DFT results

Ba2AuP (space group Fm-3m) (temperature: 600, carriers: holes, doping: 19) was studied in DFT (r2SCAN), where its hole mobility μ_h at 600 K along the second-highest-mobility axis (AMSET) equals 33 cm² V⁻¹ s⁻¹, its polar optical phonon (POP) fraction of intrinsic hole scattering at 600 K equals 93 %, its inverse hole lifetime due to polar phonons in the impurity-free crystal at 600 K equals 114.5 per ps, its μ_h (p = 10¹⁹ cm⁻³, 600 K, AMSET) equals 30 cm² V⁻¹ s⁻¹, its AMSET-predicted p-type electrical conductivity at a carrier density of 10¹⁹ cm⁻³ and T = 600 K equals 48 S/cm and its maximum p-type power factor along the best axis at 600 K from AMSET equals 71.7 μW/(cm K²).